Computed values

At the r2SCAN meta-GGA level, monoclinic Sn₄SO₂Se₃Te₂ (Pm, No. 6) (remark: doubtful: it includes the strain energy of another functional's geometry) shows an energy of mixing from Sn4S3Se3Te2 and Sn4O3Se3Te2 in the Pm structure of 14.15 meV/atom.

According to MACE-MPA-0 (machine-learned potential), monoclinic Sn₄S₂OSe₃Te₂ (Pm, No. 6) (remark: doubtful: it includes the strain energy of another functional's geometry) has an energy of mixing from Sn4S3Se3Te2 and Sn4O3Se3Te2 in the Pm structure of 18.01 meV/atom.